Calculated properties

compound & symmetry & functional & isotropic shear modulus μ (Hill approximation) [GPa] & Young's modulus (Voigt–Reuss–Hill average) [GPa] & ω$_{max}$(Γ) of the simulation cell [cm^-1] & energy relative to the composition-weighted average of Ta$_2$Co and V$_2$Co in their I4/mcm forms [meV atom⁻¹] & Poisson's ratio (Voigt–Reuss–Hill average) & polycrystalline longitudinal sound velocity [km/s] \\
\hline
Ta$_3$VCo$_2$ & Fmm2 & MACE-MPA-0 (machine-learned potential) & 64.57 & 175.9 & 240.6 & 9.810 & 0.362 & 4.774 \\